How well do first-principles methods describe LaCo5P3 (Cmcm)?

Density
- calculated, r²SCAN: 7.42 g/cm³
- measured: 7.22 g/cm³ (X-ray density, X-ray diffraction)